Calculated properties

SrCaS2O8 (space group R-3, No. 148), uniaxially strained by -1.6% along [0001]; MVS; m_h* (harmonic average over directions): 3.035 m_e
cadmium tin diphosphide chalcopyrite, [110]–[001] shear strain: +1.8%; AK13; m_h* (harmonic average over directions): 0.281 m_e
carbon diselenide (space group P42/mnm, No. 136); rVV10 (remark: doubtful); m_h* (harmonic average over directions): 0.950 m_e
Sn2Pb2GeSTe4 (space group Imm2, No. 44), -0.5% isotropic strain within the (001) plane; r²SCAN; m_h* (harmonic average over directions): 0.089 m_e; total energy per atom referenced to zero strain: 0.669 meV/atom; average in-plane normal stress (+ tensile, − compressive): -0.587 GPa
Cu2AlBS4 (space group P1, No. 1); r²SCAN; m_h* (harmonic average over directions): 0.760 m_e; median energy of optical transitions: 5.871 eV; ΔE relative to the I-4 configuration: 61.98 meV/atom
Ag2MnCl4 (space group I-4, No. 82); TASK; m_h* (harmonic average over directions): 1.440 m_e; largest atomic spin magnetic moment: 4.509 μB
C6H8P2 (space group P21/c, No. 14); r2SCAN+D3(BJ) (remark: doubtful: the cell isn't fully relaxed); m_h* (harmonic average over directions): 0.618 m_e
HfTeHI (space group R3m, No. 160); rVV10; m_h* (harmonic average over directions): 0.627 m_e